Calculations on a defect pair of a substitutional gold dopant and a substitutional sulfur dopant (AuSi–SSi) in diamond cubic silicon [Fd-3m] (charge 0, spin 1/2, about Cs symmetry, nucleus: Si with 4 Si at 2.32 to 2.36 Å, 3.83 Å from the atom with the most spin, mean of 2 alike) with PBEsol on HSE06 geometries (remark: the isotropic part lacks core polarization) yield a ²⁹Si isotropic hyperfine coupling constant of -19.9 MHz and an A_dip(²⁹Si) (A∥ = A_iso + 2A_dip) of -2.27 MHz.

With r²SCAN on HSE06 geometries, we obtain for cadmium on the silicon site (CdSi) in 4H-silicon carbide [P63mc] (4H polytype, charge -1, spin 1/2, on the hexagonal site of Si, about C1 symmetry, nucleus: Si with 4 C at 1.85 to 1.89 Å, 1.85 Å from the atom with the most spin) (remark: the isotropic part lacks core polarization) a ²⁹Si isotropic hyperfine coupling constant of 25.4 MHz and an A_dip(²⁹Si) (A∥ = A_iso + 2A_dip) of -1.11 MHz.